VN (vanadium nitride) (space group Fm-3m) | RPBE (remark: without LO-TO splitting) | maximum zone-center phonon frequency (no LO-TO splitting): 341 1/cm
TiZrSi₂ (space group Pmn2₁), biaxial ε∥ = -1%, (001) plane | PET-OMat-S (machine-learned potential) | V/N: 16.1 Å^3/atom